Computed values

methylated a-SiO2 representing SiOCH, with surface densities of 2.8 nm⁻² for Si-CH3 and 1.4 nm⁻² for OH, reaction O-H* + Ru(EtCp)(NC4H4) → O-Ru(NC4H4)* + EtCpH (Ru(EtCp)(NC4H4) = (ethylcyclopentadienyl)(pyrrolyl)ruthenium), cell footprint 1.45 nm², gas pressure set to 10 Pa / transition-state theory on ωB97M-V//r2SCAN+rVV10 (remark: r2SCAN+rVV10 missed its lab check on sticking probabilities; a lower path may exist; one patch of a glass that a learned potential made; the slab may have a lower form; with estimated vibrations) / log10 of the first-order rate constant for reaction of the adsorbed species, in s⁻¹, at 250 °C -12.5